First-principles data

Crystal & Symmetry & System & Functional & Remark & Result \\
\hline
TaCr₂S₆ & #162 & - & rev-vdW-DF2 & - & electronic density of states near the Fermi level (within about 0.4 eV) 0.467 states/eV per atom; spin polarization around the Fermi energy 65.49 %; maximum site-projected spin moment 2.447 Bohr magnetons \\
MnCoGe & #194 & Ir(Ge), 1 of 12 replaced & HISS & - & electronic density of states near the Fermi level (within about 0.4 eV) 0.282 states/eV per atom; spin polarization around the Fermi energy -8.69 %; net spin magnetisation per cell 56.63 Bohr magnetons; maximum site-projected spin moment 3.908 Bohr magnetons \\
Hf₂TiNbN₄ & #119 & V(Hf)× (site 2 of 2), calculated in a cell of 32 atoms & optB88-vdW & - & electronic density of states near the Fermi level (within about 0.4 eV) 0.361 states/eV per atom \\
CrFe₅Ni₆ & #12 & - & DFT-PBEsol & doubtful & electronic density of states near the Fermi level (within about 0.4 eV) 0.941 states/eV per atom; spin polarization around the Fermi energy -26.92 %; maximum site-projected spin moment 2.530 Bohr magnetons \\
famatinite-type Cu₃AsSe₄ & - & Mg(As), 1 of 4 replaced & DFT-PBEsol & - & electronic density of states near the Fermi level (within about 0.4 eV) 0.486 states/eV per atom \\
Ti3Rh2NiGaAl2 & Amm2 & neutral Ni-on-Ti antisite (site 2 of 2), 27-atom cell & optB88-vdW & - & electronic density of states near the Fermi level (within about 0.4 eV) 0.683 states/eV per atom \\
ZnIn₅Te₈ & #5 & Znᵢ×, calculated in a cell of 28 atoms & DFT-r2SCAN & doubtful: a reported test of magnetic order or of stability may not show what is said of it & electronic density of states near the Fermi level (within about 0.4 eV) 0.106 states/eV per atom \\
La₄PdZn & #124 & - & DFT-HSE06 & - & electronic density of states near the Fermi level (within about 0.4 eV) 0.987 states/eV per atom \\
Hf5Ga2N3 & R-3m & - & DFT-PBEsol & - & electronic density of states near the Fermi level (within about 0.4 eV) 0.340 states/eV per atom \\
Hf₃Zr₄TiN₈ & #156 & - & r²SCAN+SOC & - & electronic density of states near the Fermi level (within about 0.4 eV) 0.265 states/eV per atom \\
ZrTe & #187 & Sr(Zr), 1 of 18 replaced & r²SCAN+SOC & - & electronic density of states near the Fermi level (within about 0.4 eV) 0.398 states/eV per atom \\
W₄NiIr₅Co₆ & #36 & pair in the far arrangement & DFT-PBEsol & - & electronic density of states near the Fermi level (within about 0.4 eV) 0.767 states/eV per atom; spin polarization around the Fermi energy -2.98 %; net spin magnetisation per cell 5.21 Bohr magnetons; maximum site-projected spin moment 0.641 Bohr magnetons; pairwise interaction energy ΔE_int (positive = repulsive) 0.006 eV \\